1. interstitial H at the (131) twin boundary of C54-TiSi2, areal solute density 2.74 atoms/nm², lattice parameters ordered a < b < c: r2SCAN meta-GGA shortest H–Ti interatomic distance 1.88 Å, shortest H–Si interatomic distance 2.05 Å, hydrogen solute charge by Bader partitioning -0.54 e, additional expansion perpendicular to the boundary plane vs. the clean boundary 0.06 Å